First-principles data

| Compound | Symmetry | Functional | Result |
|---|---|---|---|
| Rb2H4TeO6 | No. 15 | r2SCAN+rVV10 | electron effective mass in a direction tilted 8 degrees from the perpendicular to the ab plane 0.50 mₑ; effective mass mn* for electrons 8° away from the a axis 0.58 mₑ; effective mass of electrons along the crystallographic b axis 0.61 mₑ |
| Ti2MnCo | Fm-3m | r2SCAN | theoretical E_gap 0.0 eV |
| Ra2MgBr6 | No. 14 | r2SCAN+rVV10 | nearest-neighbour Mg–Br distance 2.64 Å; nearest-neighbour Ra–Br distance 3.33 Å |
| CaNiIr2Ga4 | No. 166 | r2SCAN | ħω_p (intraband, unscreened) 4.64 eV; minimum unscreened plasma energy over polarizations 2.15 eV; lowest volume plasmon energy Ep 16.96 eV; −Re(ε)/Im(ε) at a wavelength of 633 nm 0.27; percentage of solar radiation absorbed by an opaque slab 41 %; T_lum (film thickness 10 nm) 30 % |
| ZrRuZn11 | No. 12 | r2SCAN | hyperbolic window width 0.00 eV; mean imaginary dielectric constant ε₂ due to interband transitions at wavelengths of 800 to 2500 nm 49 |
| TiVSn | I4/mmm | r2SCAN | heat of formation -0.2 eV per atom |
| C16H12O2S2 | P21/c | r2SCAN+rVV10 | nearest-neighbour C–H distance 1.08 Å; nearest-neighbour C–O distance 1.36 Å; minimum C–C interatomic distance 1.38 Å; nearest-neighbour C–S distance 1.73 Å |
| lanthanum selenite (La2(SeO3)3) | No. 62 | r2SCAN | G 26.5 GPa; modulus of elasticity 69.6 GPa; negative ratio of transverse to axial strain 0.31; crystal density 5.07 g cm⁻³; B 61.1 GPa; universal anisotropy 0.95 |